r2SCAN meta-GGA gives NiSi3Ti in Cmmm a ΔEf of -0.42 eV per atom. DFT (PBEsol) gives CHfMn in P-62m (-0.8% (0001) biaxial strain) a DOS near EF (about ±0.2 eV) of 0.558 states/eV per atom, a strain energy of 2.721 meV atom⁻¹ and an average in-plane stress (tensile positive) of -4.781 GPa. r2SCAN meta-GGA predicts that Hf3B2N in P-3m1 (+2.4% uniaxial strain along [0001], other dimensions held) has a mean nearest-neighbour (NN) spacing of 2.368 Å, a shortest B–X distance (X in the first shell) of 2.396 Å and a d_max from B to its first coordination shell of 2.397 Å. rSCAN predicts that GeTaTi in P4/nmm has a DOS near EF (about ±0.2 eV) of 0.555 states/eV per atom. MACE-MPA-0 (machine-learned potential) predicts that Fe6InGe in P4/mmm (+4.5% shear strain between [110] and [001]) has a strain energy of 8.676 meV atom⁻¹ and a shear stress component of 4.717 GPa. r2SCAN meta-GGA gives Cl3CsNa2 in P-3m1 (remark: without LO-TO splitting) an ω_max(Γ) of 222 1/cm. r2SCAN meta-GGA gives Hf2PtSi4Ta in Pmm2 a DOS near EF (about ±0.2 eV) of 0.512 states/eV per atom. MACE-MPA-0 (machine-learned potential) predicts that RuRh2Al3 in P4/mmm has a ΔEf of -0.99 eV per atom. HSE06 hybrid DFT gives TlSe-type InGaSe2 in I4/mcm (+1.6% uniaxial strain along [110]) a cell volume per atom of 26.5 Å³/atom. rSCAN predicts that AlHfNiPd in P-6m2 has a DOS near EF (about ±0.2 eV) of 0.561 states/eV per atom and an E − E(P-3m1) of 14.99 meV atom⁻¹. PET-MAD-S 1.6 (machine-learned potential) gives BPt6Y2 in Fm-3m (remark: doubtful: the cell is unstable against strain in DFT) a G_VRH of 11.26 GPa, a polycrystalline Young's modulus (Hill) of 33.02 GPa, an elastic stiffness c11 of 236.8 GPa, an elastic stiffness c12 of 130.8 GPa, an elastic stiffness c44 of 0.59 GPa and a Poisson's ratio from the Hill-averaged bulk and shear moduli of 0.467. MACE-MPA-0 (machine-learned potential) gives B2Mn6Si in Immm a ΔEf of -0.38 eV per atom. r2SCAN meta-GGA gives Al5IrNiRu3 in P4mm a calculated electronic band gap of 0.00 eV. DFT-LDA predicts that MnNi4Pd2Pt in P4/mmm has a DOS near EF (about ±0.2 eV) of 1.704 states/eV per atom, a spin polarisation of the electronic states near the Fermi level of -19.11 % and a highest spin magnetic moment among all atomic sites of 3.170 μ_B. MS2 predicts that MnPt2Ti in P4/mmm (same cell size and shape as ZrMnPt2) (remark: doubtful) has a calculated electronic band gap of 0.00 eV. SevenNet-0 (machine-learned potential) gives Fe3Pd3Ni2 in Pmmm a cell volume per atom of 13.0 Å³/atom.